When monoclinic barium yttrium oxide (Ba₂Y₂O₅) in C2/m is calculated with optB86b-vdW, the calculated smallest direct gap is 3.086 eV.
When rhombohedral CsBrF₂ in R3̄m ((0001) plane strained biaxially by -0.75%) is calculated with RS-DDH, the calculated smallest direct gap is 6.881 eV.
When wurtzite ZnO in P63mc (-1% uniaxial strain along [11-20]) is calculated with HSE, the calculated smallest direct gap is 2.496 eV, the energy difference ΔE with respect to the unstrained lattice is 0.497 meV per atom and the axial stress under uniaxial loading (tensile positive) is -1.330 GPa. Experiment gives unstrained ZnO (wurtzite, P63mc) a band gap of 3.4 eV (300 K).
We ran HSE on InAl3P2As2 in Amm2 (+2.4% uniaxial strain along [100]) and found that its calculated smallest direct gap is 2.031 eV.
When rhombohedral ordered ZnSe₀.₈Te₀.₂ in R3m is calculated with GGA-PBEsol, the calculated smallest direct gap is 0.429 eV.
We ran HSE on CsRbV2N4 in F-43m (-2% uniaxial strain along [110]) and found that its calculated smallest direct gap is 1.273 eV, its energy difference ΔE with respect to the unstrained lattice is 2.936 meV per atom and its axial stress under uniaxial loading (tensile positive) is -2.676 GPa.
When La2ZnHfO6 in R-3 (on the lattice of La2ZnPtO6) is calculated with GGA-PBEsol, the calculated smallest direct gap is 3.693 eV.
When tetragonal CdCs₂Cl₂Br₂ in I4/mmm is calculated with LDA, the calculated smallest direct gap is 3.064 eV.
We ran LMBJ on Cd3ZnS4 in P3m1 and found that its calculated smallest direct gap is 2.807 eV.
When cubic Ta-Mn-Ir-Al compound TaMnIrAl in F4̄3m (under uniaxial strain of +1.5% in the [111] direction, other dimensions fixed) is calculated with r²SCAN, the calculated smallest direct gap is 0.700 eV.
We ran HSE on rhombohedral MgBaS₂O₈ in R3̄ ((101̄0) plane strained biaxially by +1.2%) and found that its calculated smallest direct gap is 8.107 eV.
We ran HSE on tetragonal ordered Cd₀.₆Hg₀.₄Se in I4̄m2 (-2% axial strain in the [100] direction) and found that its calculated smallest direct gap is 0.654 eV, its energy difference ΔE with respect to the unstrained lattice is 1.733 meV per atom and its axial stress under uniaxial loading (tensile positive) is -0.946 GPa.